{"formula": "rhombohedral B5PAs3Sb", "sg": "R3m", "xc": "r2SCAN", "volume [A^3/atom]": 14.2}
{"formula": "monoclinic Ti2In2O7", "sg": "C2/m", "case": "under biaxial strain of -2% in the (001) plane", "xc": "vdW-DF", "volume [A^3/atom]": 14.4}
{"formula": "cubic Au3Cr", "sg": "Pm-3m", "xc": "PET-OMat-S (machine-learned potential)", "modulus of rigidity (Hill average) [GPa]": 22.25, "VRH-averaged elastic modulus E [GPa]": 62.80, "elastic modulus C11 [GPa]": 133.7, "elastic modulus C12 [GPa]": 109.8, "elastic modulus C44 [GPa]": 33.71, "ν_VRH": 0.411}
{"formula": "Co3PtCu", "sg": "R3m", "xc": "EV93", "N(E) within ~0.2 eV of EF [states/eV per atom]": 0.865, "spin polarization ratio near the Fermi energy [%]": -65.17, "maximum local spin moment [μ_B]": 1.838}
{"formula": "trigonal Ir2MoTi3", "sg": "P-3m1", "xc": "MACE-MPA-0 (machine-learned potential)", "modulus of rigidity (Hill average) [GPa]": 86.69, "VRH-averaged elastic modulus E [GPa]": 230.1, "elastic modulus C11 [GPa]": 323.0, "elastic modulus C12 [GPa]": 167.4, "elastic modulus C13 [GPa]": 164.4, "elastic modulus C33 [GPa]": 356.9}
{"formula": "Y3Ir", "sg": "Cmcm", "case": "at 2 GPa", "xc": "PBEsol", "N(E) within ~0.2 eV of EF [states/eV per atom]": 1.143}
{"formula": "tetragonal InCs2H5", "sg": "P4/mmm", "case": "uniaxial [110] strain of +1%", "xc": "HSE06", "effective mass of electrons [mₑ]": 0.42}
{"formula": "rhombohedral ZnPt4Zr2Mg", "sg": "R-3m", "case": "R-3m configuration, 50% heteroatomic pairs", "xc": "r2SCAN", "mass per unit volume [g/cc]": 12.72, "average distance from each atom to its closest neighbor [Å]": 2.685, "lattice constant a [Å]": 4.632, "unit-cell edge length c [Å]": 44.36}
{"formula": "orthorhombic CaCd3O4", "sg": "Cmmm", "xc": "PBEsol", "calculated direct band gap [eV]": 0.164}
{"formula": "monoclinic BiPt2BaSb", "sg": "P21/m", "xc": "PET-OMat-S (machine-learned potential)", "incompressibility [GPa]": 78}
{"formula": "monoclinic Al2Cu6CoRh3", "sg": "Cm", "xc": "SevenNet-0 (machine-learned potential)", "modulus of rigidity (Hill average) [GPa]": 33.38, "VRH-averaged elastic modulus E [GPa]": 93.20, "ν_VRH": 0.396, "speed of sound (longitudinal, polycrystalline) [km s⁻¹]": 4.728, "transverse acoustic velocity vT in polycrystalline form [km s⁻¹]": 1.961, "Debye temperature ΘD from the average sound velocity [K]": 282.4}
{"formula": "WRuCu", "sg": "I4mm", "xc": "r2SCAN", "remark": "doubtful: two programs disagree under PBEsol", "extinction coefficient k at 193 nm": 2.935}
{"formula": "trigonal MoRu2CrN4", "sg": "P-3m1", "xc": "PBEsol", "N(E) within ~0.2 eV of EF [states/eV per atom]": 0.943}
{"formula": "PbHgSe2", "sg": "P4/mmm", "xc": "MS-B86bl", "N(E) within ~0.2 eV of EF [states/eV per atom]": 0.293, "Fermi-surface average of vF [10⁵ m/s]": 6.001}
{"formula": "monoclinic Zn3Au2Sc2", "sg": "C2/m", "xc": "PBEsol", "N(E) within ~0.2 eV of EF [states/eV per atom]": 0.523}
{"formula": "hexagonal YHCl2", "sg": "P63/mmc", "xc": "rMGGAC", "remark": "doubtful: the result may have an error that comes from the set-up or the analysis", "effective mass of electrons [mₑ]": 1.51}
{"formula": "trigonal CrW2Se4Te2", "sg": "P3m1", "case": "under biaxial strain of -0.75% in the (0001) plane", "xc": "rev-vdW-DF2", "volume [A^3/atom]": 22.0}
{"formula": "tetragonal Y2As", "sg": "P4/nmm", "xc": "HSE06", "N(E) within ~0.2 eV of EF [states/eV per atom]": 0.564, "modulus of rigidity (Hill average) [GPa]": 50.78, "VRH-averaged elastic modulus E [GPa]": 123.4, "elastic modulus C11 [GPa]": 125.4, "elastic modulus C12 [GPa]": 43.01, "elastic modulus C13 [GPa]": 33.60}
{"formula": "rhombohedral AlGa2B2P5", "sg": "R3m", "case": "uniaxial [0001] strain of -1%", "xc": "r2SCAN", "average Poisson strain [%]": 0.200}
{"formula": "hexagonal InSeBr", "sg": "P63mc", "xc": "PET-OMat-S+D3(BJ) (machine-learned potential)", "heat of formation [eV atom⁻¹]": -0.79}
{"formula": "γ-ZrH", "sg": "P42/mmc", "case": "+0.8% biaxial strain in the (001) plane", "xc": "LDA", "calculated energy band gap [eV]": 0.00}
{"formula": "cubic W2Nb", "sg": "Fd-3m", "case": "using the ZrW2 cell parameters", "xc": "SCAN", "N(E) within ~0.2 eV of EF [states/eV per atom]": 1.079}
{"formula": "tetragonal Au8Ni", "sg": "I4/mmm", "case": "uniaxial ε_[100] = +2%, ε⊥ = 0", "xc": "PET-OMat-S (machine-learned potential)", "E(ε) − E(0) [meV/atom]": 3.041, "σ (uniaxial, tension positive) [GPa]": 2.703}
{"formula": "tetragonal S", "sg": "I4/mmm", "case": "at p = 2 GPa", "xc": "HSE06+D3(BJ)", "remark": "without LO-TO splitting", "highest-frequency Γ mode without LO–TO splitting [cm⁻¹]": 784, "lab value": "S (orthorhombic (rhombic), Fddd) at ambient pressure: highest zone-centre phonon = 477 cm⁻¹ (100 K, Raman-active Ag internal mode, Raman scattering)"}